First-principles data

At the BEEF-vdW level, HfZr3CN3 [Pm-3m, No. 221] shows a formation energy from the elements of -1.53 eV/atom.

According to DFT (PBEsol), CsNaTiO3 [Cmcm, No. 63] has a formation energy from the elements of -2.48 eV/atom.

At the hybrid DFT (HSE06) level, Ga2In2AsSb3 [R3m, No. 160] shows a formation energy from the elements of -0.21 eV/atom.

According to DFT (PBEsol), Sr2CuO2Cl [R-3m] has a formation energy from the elements of -2.21 eV/atom.